Calculated properties

With DFT (r2SCAN), we obtain for hexagonal Sc<sub>6</sub>PdIn<sub>2</sub> (P-62m) a volume magnetization μ<sub>0M</sub> of 0.19 T and a spin polarization at E<sub>F</sub> of 67 %. Calculations on tetragonal Sr<sub>3</sub>Mg<sub>2</sub>Zn (P4/mmm) with DFT (r2SCAN) yield an imaginary part of the dielectric constant due to interband transitions at 0.5 eV of 66, an imaginary part of the dielectric constant due to interband transitions at 0.75 eV of 28, an imaginary part of the dielectric constant due to interband transitions at 1 eV of 12, an imaginary part of the dielectric constant due to interband transitions at 1.25 eV of 11, an imaginary part of the dielectric constant due to interband transitions at 1.5 eV of 10 and an imaginary part of the dielectric constant due to interband transitions at 2 eV of 12. With DFT (r2SCAN), we obtain for monoclinic Au<sub>6</sub>Al<sub>2</sub>Ge (C2/m) a ⟨V<sub>Bader</sub>⟩(Au) of 22.4 Å^3, a ⟨V<sub>Bader</sub>⟩(Al) of 6.9 Å^3 and a ⟨V<sub>Bader</sub>⟩(Ge) of 15.1 Å^3. Calculations on tetragonal Hf<sub>5</sub>PtZn<sub>4</sub> (P4/mmm) with DFT (r2SCAN) yield a mean atomic volume of 17.8 Å³ per atom.